Formula & Space group & experimental value & Method & Remark & E$_f$ [eV per atom] \\
\hline
KNaTl2O2 & Cm & - & r²SCAN+D3(BJ)-ATM & - & -1.09 \\
HgPtCl$_6$ & #12 & - & DFT-LDA & - & -0.69 \\
MgGe$_4$O$_9$ & #5 & - & DFT-LDA & doubtful: it includes the strain energy of another functional's geometry & -2.03 \\
ZrWMoN$_2$ & #9 & - & LAK & doubtful: it includes the strain energy of another functional's geometry & -0.64 \\
TiZn2Ge & P4/mmm & - & PET-MAD-S 1.6 (machine-learned potential) & - & -0.34 \\
TiZrCGe & #187 & - & TM & - & -0.90 \\
Ru3PtCu2Al6 & I4mm & - & LAK & doubtful: it includes the strain energy of another functional's geometry & -0.70 \\
Cd$_2$GeSiAsP$_3$ & #1 & - & PET-OMAD-S (machine-learned potential) & - & -0.13 \\
TaAl & #11 & TaAl (phase not stated): formation enthalpy = -19.2 kcal/mol (298 K) & DFT-LDA & doubtful: it includes the strain energy of another functional's geometry & -0.21 \\
Na$_4$Li$_2$PSb & #38 & - & PET-OMat-S (machine-learned potential) & - & -0.42 \\
ScCoC$_2$ & #38 & - & r2SCAN meta-GGA & - & -0.43 \\
CaTiO$_3$ & #148 & CaTiO3 (perovskite, Pnma): formation enthalpy = -1658.5 kJ/mol, or -3.4379 eV/atom (298 K) & MS-B86bl & - & -3.04 \\